DFT results

[rev-vdW-DF2] PbSi3C3Sn [R3m], sheet, 2 layers: avg. NN distance rNN = 2.061 angstrom, vertical height h between the lowest and highest atoms = 25.03 angstrom, mean interlayer distance = 14.36 angstrom
[GGA-PBEsol] Ir(001), 17.3 Å thick: avg. NN distance rNN = 2.675 angstrom, film thickness (nucleus to nucleus) = 15.16 angstrom, shortest interatomic contact = 2.637 angstrom
[GGA-PBEsol] ordered Sc0.8Al0.2N(100) [C2/m, no. 12], 13.5 Å thick: avg. NN distance rNN = 2.083 angstrom, film thickness (nucleus to nucleus) = 12.20 angstrom, shortest interatomic contact = 1.876 angstrom
[GGA-PBE] SrSnSe2 [R-3m], (11-20) surface, 8.8 Å film: avg. NN distance rNN = 2.847 angstrom, film thickness (nucleus to nucleus) = 6.630 angstrom, shortest interatomic contact = 2.780 angstrom
[GGA-PBEsol] ordered Sc0.5In0.5N(11-20) [R-3m, no. 166], 8.1 Å thick: avg. NN distance rNN = 2.177 angstrom, film thickness (nucleus to nucleus) = 6.529 angstrom, shortest interatomic contact = 2.062 angstrom
[DFT-LDA] LiHg3(0001) [P63/mmc, no. 194], 4.7 Å thick: avg. NN distance rNN = 3.015 angstrom, film thickness (nucleus to nucleus) = 2.497 angstrom, shortest interatomic contact = 3.015 angstrom
[DFT-LDA] rutile GeO2 [P42/mnm], (101) surface, 4.8 Å film: avg. NN distance rNN = 1.737 angstrom, film thickness (nucleus to nucleus) = 4.137 angstrom, shortest interatomic contact = 1.730 angstrom
[r²SCAN] B1 InN(001), 9.3 Å thick: avg. NN distance rNN = 2.315 angstrom, film thickness (nucleus to nucleus) = 6.973 angstrom, shortest interatomic contact = 2.312 angstrom